Simulation summary

## low-density a-InGaZnO$_{4}$ model with ρ = 5.24 g·cm⁻³, Ga atom (with a share of the trapped electrons; neighbours O at 1.84, 2.00 and 2.08 Å; nearest metal Zn at 2.75 Å; 1.44 Å from the defect) at an O vacancy (charge 0; the missing O was bonded to 1 Ga and 2 Zn; nearest metals Ga at 1.4 Å, Zn at 1.6 Å, Zn at 2.4 Å, Zn at 3.2 Å and In at 3.5 Å)
LAK ΔSCF on r²SCAN geometries results
remark: not checked against measurements; a learned potential made the glass
XPS chemical shift ΔE$_{b}$ of the Ga 2p level relative to its mean in the defect-free film: -0.17 eV